With r²SCAN+rVV10, we obtain for an F atom (bonded to 2 Al of the surface) of reacted hexafluorobutadiene (split into 2 × F (on Al) and C4F4 (on Al and Ni)) on bare (110) face of NiAl (coverage 1.08 per nm²) (remark: other products may be lower) a smallest r(F–Al) to a substrate atom of 1.87 Å, a max. F-Al bond length (adsorbate-substrate) of 1.93 Å and a z − z(top heavy atom of the adsorbate-free surface) of 1.4 Å.